| formula | symmetry | case | method | remark | result |
|---|---|---|---|---|---|
| wurtzite AlN | P63mc | Ti on Al's site, charge 0, spin 1/2, about Cs symmetry | r2SCAN on HSE06 geometries | - | net spin on all the Al atoms 0.06 electrons; net spin on all the N atoms 0.09 electrons; net spin on all the Ti atoms 0.85 electrons |
| α-Al2O3 | - | Ru_{i} defect, charge 0, spin 1, about S6 symmetry | DD-PBE0 on HSE06 geometries | the ground state is unsure | net spin on all the Al atoms -0.02 electrons; net spin on all the O atoms 0.40 electrons; net spin on all the Ru atoms 1.62 electrons |